Calculated properties

gas-phase dissociation Co(CO)2(NO)(NCMe) → Co(CO)2(NO) + MeCN, NCMe: acetonitrile by B2GP-PLYP-D3(BJ)//ωB97X-D3(BJ) (remark: not checked against measurements) → bond dissociation energy at 0 K 1.09 eV
splitting of a free OsO2Cl2 molecule into neutral OsOCl2 and O fragments by ωB97M-V//ωB97X-D3(BJ) (remark: not checked against measurements) → bond dissociation energy at 0 K 4.48 eV